First-principles data

amorphous HfO₂/amorphous SiO₂ stack sandwiched between TiN(001) electrodes with 1.7 additional oxygen atoms/nm², Hf atom (bonded to 5 O at 2.02 to 2.19 Å, 1 F at 2.14 Å and 1 N at 2.19 Å; bonded to the added F; 2.2 Å into the amorphous HfO2 from the electrode's outer plane) at interstitial F (1.8 Å into the amorphous HfO2 from the electrode's outer plane) in a stack
functional: LAK ΔSCF on r2SCAN geometries
remark: atoms' shifts narrowly missed their lab check; one small model of the interface; includes a wider rearrangement of the stack; a final state screened by an electron from the metal, up to 1 eV under the poorly screened one; the oxide's binding energies are probably too high
Hf 4f binding energy relative to gas-phase HfF₄ (solid referenced to the Fermi level, gas to the vacuum level): -8.49 eV

W(110)/a-HfO₂/W(110), Hf atom (bonded to 4 O at 1.99 to 2.44 Å and 3 W at 2.92 to 3.69 Å; 2.7 Å into the amorphous HfO2 from the electrode's outer plane) in a stack
functional: PBEsol ΔSCF on r2SCAN geometries
remark: atoms' shifts narrowly missed their lab check; one small model of the interface; the stack has a lower, rebuilt form; a final state screened by an electron from the metal, up to 1 eV under the poorly screened one; the oxide's binding energies are probably too high
Hf 4f binding energy relative to gas-phase HfF₄ (solid referenced to the Fermi level, gas to the vacuum level): -9.07 eV

TiN(001)/m-HfO₂(010)/TiN(001) (+3.7 O/nm²), mean line of the regular Hf atoms 3 to 5.5 Å from the metal in the monoclinic HfO2(010) in a stack
functional: r2SCAN ΔSCF
remark: one small model of the interface; the oxide's binding energies are probably too high
Hf 4f binding energy relative to gas-phase HfF₄ (solid referenced to the Fermi level, gas to the vacuum level): -8.36 eV

Pt(111)/a-HfO₂/Pt(111), mean line of the regular Hf atoms 3 to 5.5 Å from the metal in the amorphous HfO2 in a stack
functional: r2SCAN ΔSCF
remark: one small model of the interface; the stack has a lower, rebuilt form; the oxide's binding energies are probably too high
Hf 4f binding energy relative to gas-phase HfF₄ (solid referenced to the Fermi level, gas to the vacuum level): -9.29 eV

monoclinic HfO₂(010) film with Mo(110) top and bottom electrodes and 5.6 × 10¹⁴ cm⁻² of extra oxygen, mean line of the regular Hf atoms 3 to 5.5 Å from the metal in the monoclinic HfO2(010) in a stack
functional: LAK ΔSCF on r2SCAN geometries
remark: one small model of the interface; the oxide's binding energies are probably too high
Hf 4f binding energy relative to gas-phase HfF₄ (solid referenced to the Fermi level, gas to the vacuum level): -8.21 eV

a-HfO₂ on a-InGaZn₄O₇, mean line of the regular Hf atoms inside the amorphous HfO2 in a stack
functional: HSE06 ΔSCF
remark: one small model of the interface
Hf 4f binding energy measured from the amorphous InGaZn₄O₇ valence-band maximum minus that of gaseous HfF₄ measured from the vacuum level: -11.64 eV

Ti₃AlC(001)/m-HfO₂(001)/Ti₃AlC(001) stack, Hf atom (bonded to 5 O at 2.02 to 2.33 Å and 1 Al at 2.99 Å; 2.6 Å into the monoclinic HfO2(001) from the electrode's outer plane) in a stack
functional: LAK ΔSCF on r2SCAN geometries
remark: atoms' shifts narrowly missed their lab check; one small model of the interface; the stack's own moments are left out; a final state screened by an electron from the metal, up to 1 eV under the poorly screened one; the oxide's binding energies are probably too high
Hf 4f binding energy relative to gas-phase HfF₄ (solid referenced to the Fermi level, gas to the vacuum level): -8.69 eV

HfO₂/SiO₂ gate stack on Si(110), mean line of the regular Hf atoms inside the amorphous HfO2 in a stack
functional: PBEsol ΔSCF on HSE06 geometries
remark: one small model of the interface
difference of the Hf 4f binding energy from that of gaseous HfF4 (the solid's counted from the valence band maximum of Si, and the gas's from the vacuum level): -8.36 eV